Simulation summary

amorphous SiO₂ with 4.1 OH per 100 Å² of surface, H2O adsorbed on a full inhibitor layer of (dimethylamino)trimethylsilane (bound by SiMe3(NMe2) + H* → SiC3H9* + C2H7N; 2.8 per nm²), 1.45 nm² periodic slab, gas held at 10 Pa by transition-state theory on HSE06-D3(BJ)//r2SCAN+rVV10 (remark: r2SCAN+rVV10 missed its lab check on layers' densities and losses; one patch of a glass that a learned potential made; the slab has a lower form) → log10 of the equilibrium fractional coverage by the intact molecule at 250 °C, ignoring reactions -6.8
NH₂/NH-terminated amorphous Si₃N₄ (4.3 NH₂/nm², 4.3 NH/nm²), dichlorobis(cyclopentadienyl)hafnium adsorbed, 1.16 nm² periodic slab, gas held at 10 Pa by transition-state theory on optB88-vdW//r2SCAN+rVV10 (remark: not checked against measurements; one patch of a glass that a learned potential made; the reference surface relaxed to a lower form; the slab has a lower form) → log10 of the equilibrium fractional coverage by the intact molecule at 250 °C, ignoring reactions -4.4